{"compound": "InIr₂Si", "space_group": "P2/m, no. 10", "method": "r2SCAN meta-GGA", "R at λ = 450 nm [%]": 46, "R at λ = 550 nm [%]": 45, "R at λ = 633 nm [%]": 43, "R at λ = 650 nm [%]": 43}
{"compound": "Zr2Ir3Si4", "space_group": "Cmce", "method": "r2SCAN meta-GGA", "R at λ = 450 nm [%]": 45, "R at λ = 550 nm [%]": 49, "R at λ = 633 nm [%]": 52, "R at λ = 650 nm [%]": 52}
{"compound": "PdRh₉Ti₂", "space_group": "P4/mmm, no. 123", "method": "r2SCAN meta-GGA", "R at λ = 450 nm [%]": 68, "R at λ = 550 nm [%]": 70, "R at λ = 633 nm [%]": 71, "R at λ = 650 nm [%]": 70}
{"compound": "TaTiTe₄", "space_group": "P2/m, no. 10", "method": "r2SCAN+rVV10", "R at λ = 450 nm [%]": 31, "R at λ = 550 nm [%]": 29, "R at λ = 633 nm [%]": 31, "R at λ = 650 nm [%]": 34}
{"compound": "MnFe2NiN", "space_group": "P4/mmm", "method": "r2SCAN meta-GGA", "R at λ = 450 nm [%]": 48, "R at λ = 550 nm [%]": 46, "R at λ = 633 nm [%]": 45, "R at λ = 650 nm [%]": 45}
{"compound": "PdRh₄La₂As₃", "space_group": "P-4m2, no. 115", "method": "r2SCAN meta-GGA", "R at λ = 450 nm [%]": 45, "R at λ = 550 nm [%]": 47, "R at λ = 633 nm [%]": 51, "R at λ = 650 nm [%]": 52}
{"compound": "CuAu5Bi", "space_group": "P4/mmm", "method": "r2SCAN meta-GGA", "R at λ = 450 nm [%]": 61, "R at λ = 550 nm [%]": 69, "R at λ = 633 nm [%]": 70, "R at λ = 650 nm [%]": 71}
{"compound": "Mn₆CaGe₆", "space_group": "P6/mmm, no. 191", "method": "r2SCAN meta-GGA", "R at λ = 450 nm [%]": 48, "R at λ = 550 nm [%]": 52, "R at λ = 633 nm [%]": 54, "R at λ = 650 nm [%]": 54}
{"compound": "AgBiO(AsO4)", "space_group": "C2/c", "method": "r2SCAN meta-GGA", "R at λ = 450 nm [%]": 12, "R at λ = 550 nm [%]": 11, "R at λ = 633 nm [%]": 14, "R at λ = 650 nm [%]": 16}
{"compound": "In₄RuBa", "space_group": "Pmma, no. 51", "method": "r2SCAN meta-GGA", "R at λ = 450 nm [%]": 51, "R at λ = 550 nm [%]": 54, "R at λ = 633 nm [%]": 55, "R at λ = 650 nm [%]": 54}
{"compound": "Cu₄Pt₃Sc₂", "space_group": "C2/m, no. 12", "method": "r2SCAN meta-GGA", "R at λ = 450 nm [%]": 52, "R at λ = 550 nm [%]": 46, "R at λ = 633 nm [%]": 46, "R at λ = 650 nm [%]": 46}
{"compound": "Pb₂SrAs₂", "space_group": "R-3m, no. 166", "method": "r2SCAN+rVV10", "R at λ = 450 nm [%]": 48, "R at λ = 550 nm [%]": 44, "R at λ = 633 nm [%]": 43, "R at λ = 650 nm [%]": 42}
{"compound": "Nb₂Te", "space_group": "P4/nmm, no. 129", "method": "r2SCAN+rVV10", "R at λ = 450 nm [%]": 46, "R at λ = 550 nm [%]": 51, "R at λ = 633 nm [%]": 56, "R at λ = 650 nm [%]": 56}
{"compound": "NiCoZrMg", "space_group": "F-43m, no. 216", "method": "r2SCAN meta-GGA", "R at λ = 450 nm [%]": 47, "R at λ = 550 nm [%]": 52, "R at λ = 633 nm [%]": 56, "R at λ = 650 nm [%]": 56}
{"compound": "VLiTe₂", "space_group": "C2/m, no. 12", "method": "r2SCAN meta-GGA", "R at λ = 450 nm [%]": 34, "R at λ = 550 nm [%]": 35, "R at λ = 633 nm [%]": 31, "R at λ = 650 nm [%]": 31}
{"compound": "IrRh₆Fe", "space_group": "Fm-3m, no. 225", "method": "r2SCAN meta-GGA", "R at λ = 450 nm [%]": 78, "R at λ = 550 nm [%]": 79, "R at λ = 633 nm [%]": 80, "R at λ = 650 nm [%]": 80}